r²SCAN gives an In atom (bonded to 5 O; to 6 O without the defect; 2.38 Å from the defect) at an O vacancy holding one H (charge +1; as H on metal; the missing O was bonded to 3 In and 1 Zn; nearest metals Zn at 1.8 Å, In at 2.1 Å, In at 2.4 Å, In at 2.5 Å and Ga at 3.6 Å) in InGaZnO4 in the amorphous phase (remark: not checked against measurements; a learned potential made the glass; without the cell's charged background, about 0.2 eV higher per unit of positive charge; with the core hole its sign may differ) an In 1s binding energy shift in the initial-state approximation, relative to the In mean in the pristine film of 0.48 eV and an In 1s binding energy shift without final-state effects, relative to the same atom in the absence of the defect of 0.50 eV.